PBE0-D3(BJ) gives the gas-phase reaction MoF2(OH)3 → MoF(OH)3 + F a Mo-F bond length to the leaving ligand in the reactant of 1.917 Å, a total Mayer-Wiberg bond order to the leaving ligand of 0.60, a relaxed force constant of the bond that breaks of 314 N/m, a QTAIM charge of the leaving ligand in the reactant of -0.69 e and an electronic dissociation energy to unrelaxed fragments of 494 kJ/mol. PBE0-D3(BJ) predicts that the gas-phase reaction MoF3 → MoF2 + F has a Mo-F bond length to the leaving ligand in the reactant of 1.852 Å, a total Mayer-Wiberg bond order to the leaving ligand of 0.80, a relaxed force constant of the bond that breaks of 433 N/m, a QTAIM charge of the leaving ligand in the reactant of -0.65 e and an electronic dissociation energy to unrelaxed fragments of 527 kJ/mol.